{"formula": "a Ge vacancy near the interface of SiO2 on Si0.75Ge0.25(110) strained to Si", "case": "2.8 Å into the Si0.75Ge0.25 from interface 1, at a site bonded to 4 Si", "xc": "HISS", "remark": "one site in one model; one charge is only metastable; a nearby site is lower; a lower state of another sort isn't counted; includes a wider rearrangement of the stack; not converged with the cell's size; the same calculation in HSE06 missed its lab check", "transition level above valence band of Si0.75Ge0.25 (+1/0) [eV]": -0.37}
{"formula": "Pt on Si's site near the interface of pseudomorphic Si0.75Ge0.25 on Si(001)", "case": "1.9 Å on the Si side of interface 1, site bonded to 4 Si atoms", "xc": "TASK", "remark": "one site in one model; one charge is only metastable", "transition level above valence band of Si0.75Ge0.25 (+2/+1) [eV]": -0.24, "transition level above valence band of Si0.75Ge0.25 (+1/0) [eV]": -0.06, "transition level above valence band of Si0.75Ge0.25 (-1/-2) [eV]": 0.88}